Calculated properties

[DFT (r2SCAN)] low-density non-crystalline InGaZnO4 (mass density 5.24 g/cm³), Ga atom (bonded to 4 O; 3.37 Å from the defect) at an O vacancy (charge 0; the missing O was bonded to 2 In and 2 Zn; nearest metals In at 1.7 Å, Zn at 1.9 Å, In at 2.1 Å, Zn at 2.1 Å and Ga at 3.4 Å) (remark: not checked against measurements; a learned potential made the glass; with the core hole its sign may differ): initial-state Ga 1s binding-energy shift (relative to its element's mean in the defect-free film) = 0.34 eV, initial-state Ga 1s binding-energy shift (relative to the same atom without the defect) = 0.17 eV